Computed values

crystal & space group & system & functional & average volume per atom [Å3/atom] \\
\hline
rhombohedral lanthanum yttrium oxide & R-3 & at p = 9 GPa & DFT-r2SCAN & 14.9 \\